* RbFeO6Cl (P312): PBE0 lowest optical phonon at the zone centre (negative if imaginary) 69.30 cm⁻¹
* GaNb2C (#160): RPA@r2SCAN energy of formation -0.6 eV per atom
* RuNb3 (#71): SCAN+rVV10 energy of formation -0.3 eV per atom
* Pt2NbGe3 (#6): PET-OMat-S (machine-learned potential) lowest optical phonon at the zone centre (negative if imaginary) 73.20 cm⁻¹